Simulation summary

Compound & System & Method & Remark & N$_{contacts}$/A for N(film)–Sr(electrode) [per nm²] & Minimum d(N–Sr) across the interface (film N, electrode Sr) [Å] & Mean separation of film N and electrode Sr atoms in contact across the interface [Å] & N$_{contacts}$/A for Al(film)–Sr(electrode) [per nm²] & Minimum d(Al–Sr) across the interface (film Al, electrode Sr) [Å] & Mean separation of film Al and electrode Sr atoms in contact across the interface [Å] \\
\hline
(0001) slab of AlN in the wurtzite structure between the SrO faces of shorted SrRuO$_3$(001) electrodes & 8 cation planes thick, cubic perovskite SrRuO3 strained to fit the film, abrupt single-domain model, at the interface that the polarization points away from & r²SCAN+rVV10 & not checked against measurements; an electrode reconstructed & 16.0 & 2.66 & 2.81 & 17.3 & 2.96 & 3.31 \\